Within PBEsol, a single cobalt adatom on titanium (0001) subjected to 1.5% in-plane biaxial compression (remark: the program warned about an electronic state; functionals disagree on its spin) is found to have a d_min(adatom–Ti) at the saddle point of the lowest-energy hopping path of 2.16 angstrom, a height above the topmost atom of the clean surface at the saddle point of the lowest-barrier hop of 1.53 angstrom and an absolute Hirshfeld spin moment of the adatom at the saddle point of the easiest hop of 0.04 μ_B.
Mo₃Al (space group Pm3̄n) (Cr₃Si structure, under uniaxial tensile stress along [111]) was studied in PBEsol (remark: the same calculation in r2SCAN missed its lab check), where its tensile σ_ideal (first true-stress peak) equals 33.8 GPa.
Re incorporated on the Ti sublattice (Re_Ti) in tetragonal strontium titanate (charge 0, spin 3/2, about C4h symmetry) was studied in r2SCAN on HSE06 geometries (remark: some of the distortion may be the host's own), where its total net spin on oxygen atoms equals 0.64 electrons, its total net spin on rhenium atoms equals 1.76 electrons, its total net spin on strontium atoms equals 0.03 electrons and its total net spin on titanium atoms equals 0.58 electrons.
Within B3LYP-D4/C-PCM, the first transition state in the aqueous oxidation of the Si-H bond of Si(SiH3)F2-H (a cluster model of silicon) by H2SO5 (3 further explicit waters, etchant at 1 mol/L, its parts already together, multistep oxidation; at this point: Si-O forms and H transfer) is found to have a Si–H(leaving group) distance of 1.482 angstrom, a magnitude of the imaginary wavenumber of 236 cm^-1, a length of the forming Si–O bond of 1.967 angstrom and an entering group–reaction centre–leaving group angle of 78 deg.
Within RPBE, a single Cu adatom on the Cu/Al(111) surface alloy with 25% Cu in the top layer (remark: not checked against measurements; the adatom is partly embedded, or the surface buckles under it; the added element's arrangement is assumed) is found to have a lowest hopping diffusion barrier of 0.539 eV and an adatom–surface atom exchange barrier, E_ex of 0.339 eV.
The N–Sn complex (N_As–Sn_Ga) in ZB gallium arsenide (charge 0, spin 1/2, about C3v symmetry, nucleus: As with 3 Ga at 2.45 to 2.46 Å and 1 Sn at 2.67 Å, 4.31 Å from the atom with the most spin, mean of 3 alike) was studied in DD-PBE0 on HSE06 geometries (remark: a mean over unlike nuclei or directions), where its eQV_zz/h at the ⁷⁵As nucleus equals 49.5 MHz and its Voronoi atomic spin population ρ equals 0.078 electrons.
The O–vacancy complex (O_P–V_In) in zinc-blende indium phosphide (q = -1, S = 1/2, approximate Cs symmetry) was studied in DD-PBE0 on HSE06 geometries, where its total net spin on indium atoms equals 0.05 electrons, its total net spin on oxygen atoms equals 0.00 electrons and its total net spin on phosphorus atoms equals 0.95 electrons.
Within r2SCAN with HSE06 band edges, Au incorporated on the B sublattice (Au_B) in cubic boron arsenide (remark: such peaks were too low in GaN) is found to have an E_em (radiative h⁺ capture, initial charge -1) of 0.94 eV.
Within r2SCAN-D4//ωB97X-D3(BJ), the protonolysis reaction B(CH₃)₃(g) + PH₃(g) → CH₃B(CH₃)PH₂(g) + CH₄(g) (remark: the same calculation in ωB97M-V missed its lab check on activation energies) is found to have an enthalpy barrier at 298 K with respect to the free reactants on the singlet potential energy surface of 94.5 kJ/mol.
An O atom (bonded to 3 Ga; to 2 Ga and 1 Zn without the defect; 3.19 Å from the defect) at an O vacancy holding two H (charge +2; as one H on metal and a hydroxyl; the missing O was bonded to 1 In and 2 Ga; nearest metals Ga at 1.9 Å, In at 1.9 Å, Ga at 3.1 Å, Ga at 3.2 Å and Ga at 3.6 Å) in amorphous In-Ga-Zn oxide (In:Ga:Zn = 2:3:1) was studied in r2SCAN (remark: such values missed their lab check; a learned potential made the glass; includes a lasting rearrangement of the glass; the sign means little, as η is near 1), where its ¹⁷O quadrupolar coupling constant C_Q equals 3.90 MHz and its quadrupolar asymmetry parameter η_Q equals 0.93.
A C atom (in C2H6N; bonded to 3 H and N; C-N 1.45 Å) of reacted ZrCp(NMe2)3 (split into C9H17N2Zr (on Al and N) and C2H6N (on Al)) on clean AlN(101̄0) surface (coverage 0.59 × 10¹⁴ cm⁻²) was studied in r2SCAN on r2SCAN+rVV10 geometries (remark: other products may be lower), where its Q_Bader of C (ground state) equals 0.36 e, its final-state partial charge on C from Bader analysis, including the charge of the core hole equals -0.76 e and its increase in the adsorbate's Bader electron population with the core hole (an overestimate of the charge transfer) equals 0.14.
Within binary-encounter-Bethe (BEB) theory on G0W0 levels//ωB97X-D3(BJ), gaseous GaH3(C2H4) (name: (ethylene)trihydridogallium) (remark: not checked against measurements) is found to have a total cross section for ionization by electron impact at 12 eV of 0.430 Å², a total cross section for ionization by electron impact at 15 eV of 1.60 Å², a total cross section for ionization by electron impact at 20 eV of 3.84 Å², a total cross section for ionization by electron impact at 30 eV of 7.02 Å², a total cross section for ionization by electron impact at 50 eV of 9.50 Å² and a total cross section for ionization by electron impact at 70 eV of 9.95 Å².
zinc blende AlN with Fe on 16.7% of the cation sites (stress-free, one quasi-random Al40Fe8N48 cell) was studied in LDA (remark: the same calculation in HSE06 missed its lab check; a structure wasn't relaxed in its final electronic state; an electronic state is unsure), where its computed electronic band gap (counting any defect levels) equals 0.3 eV.
Within PBEsol on HSE06 geometries, Al on In's site next to Mo on In's site in bixbyite In2O3 (space group Ia-3) (charge +1, spin 1, on the In site with 6 O at a mean 2.18 Å and the In site with 6 O at a mean 2.19 Å, about C1 symmetry, nucleus: In with 6 O at 2.13 to 2.26 Å, 3.39 Å from the atom with the most spin) (remark: not a gapped ground state in this method) is found to have a ¹¹⁵In nuclear quadrupole coupling constant of 134 MHz and a Voronoi atomic spin population ρ of 0.010 electrons.
The N–Si complex (N_O–Si_Hf) in zircon-type hafnium silicate (charge 0, Cs symmetry, local vibrational mode: the highest of 3, mainly a stretch of Si-N, in a phonon gap) was studied in r2SCAN (remark: may depend on the cell's size and k-points), where its mode kinetic energy fraction on the defect N equals 0.46, its fractional contribution to the mode kinetic energy from a Si neighbour 1.77 Å away from the N of the defect equals 0.16, its normalized kinetic energy distribution (KED) weight in the mode for a neighboring O atom 2.01 Å away from the defect's Si equals 0.07, its kinetic energy distribution (KED) fraction for one silicon atom in the vicinity of the defect equals 0.05, its fractional contribution to the mode kinetic energy from one Si neighbor 2.62 Å from the defect's Si equals 0.04 and its normalized kinetic energy distribution (KED) weight in the mode for a neighboring O atom 1.89 Å away from the defect's Si equals 0.03.
Within r2SCAN ΔSCF on HSE06 geometries, an N atom (bonded to 1 Si at 1.68 Å and 3 Ga at 1.98 to 2.04 Å; bonded to the added Si; 1.5 Å into the GaN from the interface at the Ga face (0001) of GaN) at a Ga dangling bond (backed by three N) with Si in place of the Ga (charge +2; 1.3 Å into the GaN from the interface at the Ga face (0001) of GaN) in a stack of SiO2 on the polar faces of GaN (remark: atoms' shifts narrowly missed their lab check; one small model of the interface) is found to have a ΔE_B(N 1s) with respect to the mean E_B inside the GaN without the defect of 1.47 eV.
aq. ClO⁻ oxidation of SiH₂F-SiH₃ (Si-Si bond, Si cluster model) (3 additional explicit water molecules, 1 M etchant, stepwise oxidation, alternative to the lowest pathway found) was studied in r2SCAN-D4/SMD//B3LYP-D4 (remark: this method missed its lab check; only the oxidant's O transfer was searched, and its Cl transfer may be much faster), where its largest free energy barrier at 25 °C measured from the reactants or any preceding minimum equals 39.3 kJ/mol.
the bond-breaking step CH₃CH₂OH* → CH₃CH₂O* + hydrogen adatom on molybdenum (110) with a preadsorbed CH₂CHCH₂ density of 2.7 nm⁻² (1.12 nm² surface supercell) was studied in rev-vdW-DF2 (remark: this method missed its lab check on clean surfaces' barriers; any barrier to entering the layer is left out), where its energy of the activated complex relative to the reactant in the gas phase equals -0.46 eV.
Within r2SCAN+rVV10, a supported Ir_3 cluster on bare m-ZrO₂(1̄11) (adsorbed without reacting with the surface) (remark: this method missed its lab check; rests on an intact structure that is metastable against reacting with the surface) is found to have a heaped or upright form energy, taken relative to the flat-lying form of -0.67 eV.
Within HISS, the Mg–Zn complex (Mg_Zn–Zn_Ga) in IGZO (InGaZnO₄) (space group P2/m) (ordered-cation model, N↑ − N↓ equivalent to 1 μB at q = 0 and 0 μB at q = -1) (remark: such values missed their lab check) is found to have a photoluminescence linewidth at 0 K for recombination of a conduction-band electron with the defect in charge state 0 of 0.54 eV.
Within RPBE ΔSCF on r2SCAN+rVV10 geometries, a surface Co atom (bonded to 7 Si, and to Mo of the adsorbate; 0.7 Å below the adsorbate-free surface's top heavy atom) beside intact adsorbed MoCl5 on clean CoSi₂(111) with the surface stacking sequence Si/Co/Si (coverage 0.91 × 10¹⁴ cm⁻²) (remark: its lab check passed, but had no case like this; its calibration, in a metal, may not carry over; at best metastable, as a reacted form is lower) is found to have a Co 2p3/2 binding energy (referenced to the Fermi level, calibrated to one measured line) of 778.62 eV.
Within RPBE on r2SCAN geometries, Si incorporated on the Nb sublattice (Si_Nb) in niobium trialuminide (NbAl₃) (space group I4/mmm) (rich limits from the elemental reference phases or the onset of spontaneous vacancy formation, neglecting secondary compound phases) (remark: not checked against measurements) is found to have a solution energy of Si under Nb-rich conditions, relative to bulk Si of 3.76 eV and a solution energy of Si under Al-rich conditions, relative to bulk Si of 2.09 eV.
The Al–In complex (Al_Hf–In_Hf) in baddeleyite-type hafnium oxide (charge -1, spin 1/2, about C1 symmetry, nucleus: O with 1 Al at 1.87 Å and 1 Hf at 2.13 Å, with the most spin) was studied in r2SCAN on HSE06 geometries (remark: this charge is never the stable one), where its e²qQ/h for ¹⁷O equals -9.67 MHz and its Voronoi atomic spin population ρ equals 0.562 electrons.
the elementary step SiH₂Cl₂* → SiHCl₂* + H* on the Si termination of TaSi₂(101̄2) at 17.7 nm⁻² Ta precoverage (1.53 nm² surface supercell) was studied in r2SCAN+rVV10//rev-vdW-DF2 (remark: the same calculation in rev-vdW-DF2 missed its lab check on clean surfaces' barriers; the layer has a lower arrangement that the search missed; the barrier may be far too high, as the path may not begin at the reactant's lowest pose; the saddle is mainly another motion than the bond's breaking; further bonds break past the saddle), where its energy of the activated complex relative to the reactant in the gas phase equals -1.12 eV.
Within r2SCAN on HSE06 geometries, Co incorporated on the Hf sublattice (Co_Hf) in HZO (HfZrO₄) (space group Pc) (polar orthorhombic phase, Hf and Zr in alternate (001) planes, charge 0, spin 5/2, about C1 symmetry, nucleus: Zr with 7 O at 2.05 to 2.29 Å, 3.65 Å from the atom with the most spin) (remark: a lower, rearranged state exists) is found to have a Voronoi atomic spin population ρ of 0.008 electrons.
The Be–Ga complex (Be_Si–Ga_Si) in 4H-silicon carbide (space group P6₃mc) (4H polytype, charge 0, spin 1/2, on the hexagonal site of Si and the hexagonal site of Si, about C1 symmetry, nucleus: C with 1 Be at 1.83 Å, 2 Si at 1.84 to 1.86 Å and 1 Ga at 2.09 Å, 3.1 Å from the atom with the most spin) was studied in HSE06 (remark: not fully relaxed; probably depends on the cell's size), where its isotropic HFCC for ¹³C equals 6.30 MHz, its axial component b of the carbon-13 hyperfine tensor (A∥ = a + 2b) equals 7.84 MHz, its Voronoi atomic spin population ρ equals 0.057 electrons, its atomic s spin population ρ_s (PAW sphere) equals 0.002 electrons and its PAW-sphere p spin population of the atom equals 0.036 electrons.
The band of the wag of H bonded to B and Ge (mixed with the rock of BH2 bonded to two Ge; twist of BH2 bonded to two Ge; one mode per cell) at the reacting site after the step B2H6(g) → BH3* + BH3(g) (at the two atoms of one dimer (bare Ge and bare Ge)) on Ge (001) (2×1 phase, H-capped elsewhere) (2.6 nm² supercell) was studied in PBEsol (remark: the product may have lower forms), where its harmonic vibrational wavenumber ν̃ equals 350 cm^-1.
Sc incorporated on the Cd sublattice (Sc_Cd) in Mg₃CdTe₄ (space group P4̄3m) (ordered phase of the alloy) was studied in DD-RSH-CAM (remark: a further charge may be stable; this method missed its lab check), where its most positive stable charge state equals 1 e and its minimum stable charge state equals 0.00 e.
Within HSE06 on r2SCAN+rVV10 geometries, (Mg, Hf) co-doped layered hexagonal AlN with 16.7% Mg and 16.7% Hf on the cation sites, layers held flat (film constrained in plane to the (0001) net of the wurtzite phase, equibiaxial strain -3%, alloy modeled by one Al₃₂Mg₈Hf₈N₄₈ SQS) (remark: not checked against measurements) is found to have an E_VBM − E_VBM(wurtzite film), aligned at the anions of 0.77 eV and a bottom of the conduction band relative to that in the wurtzite film after aligning at the anion sites of -0.26 eV.
The S–Sn complex (S_O–Sn_Si) in α-quartz silica (space group P3₂21) (M_tot = 1 μ_B at q = +1, M_tot = 0 μ_B at q = 0) was studied in HSE06 (remark: such barriers missed their lab check, and real ones can be far lower), where its classical hole-capture energy barrier from the crossing of the configuration-coordinate curves, initial charge 0 equals 0.03 eV and its Marcus-theory energy barrier to hole capture, initial charge 0 equals 0.01 eV.
Within PBEsol on rescaled r2SCAN geometries, an additional F atom in a-Hf₄₁Si₁₁N₄₈ (averaged over supercells, no ZPE correction) (remark: not checked against measurements; a most stable site has a host atom moved to another place, and a lower one may have been missed; for H in metallic glasses such barriers are mostly above the measured ones; a learned potential made the glass) is found to have an energy barrier to diffusion E_diff of 2.50 eV.
A surface C atom (bonded to 3 C, and to C of the adsorbate; 0.1 Å above the adsorbate-free surface's top heavy atom) beside intact adsorbed acetic acid on hydrogen-free diamond(100) (2×1) symmetric-dimer surface (coverage 0.99 × 10¹⁴ cm⁻²) was studied in r2SCAN+rVV10 (remark: a lower magnetic state wasn't used; at best metastable, as a reacted form is lower), where its C-C bond length (min) equals 1.53 angstrom, its maximum C–C bond length equals 1.56 angstrom and its C–C bond length to the adsorbate equals 1.59 angstrom.